Simulation summary

At the r2SCAN level, germanium on the silicon site at the undissociated screw dislocation in Si (Fd-3m) (Burgers vector 1/2⟨110⟩, line along ⟨110⟩, core structure: glide set, reconstructed with a double period, one defect per 15.4 Å of line) shows a nearest-neighbour distance of Ge in the bulk, charge state 0 of 2.39 angstrom, a net charge on the germanium atom from Löwdin population analysis, for the bulk defect with total charge 0 of -0.08 e and a bulk defect relaxation volume (q = 0) of 2.2 Å3.